{"formula": "Cr2NiB2", "sg": "Immm", "case": "(100) surface, 10.6 Å film", "xc": "HSE06", "workfunction [eV]": 4.39}
{"formula": "Fe-Co-Ni compound Fe3CoNi", "sg": "R3m", "case": "(11-20) surface, slab thickness = 4.9 Å", "xc": "PBEsol", "remark": "not the ground state", "workfunction [eV]": 4.31}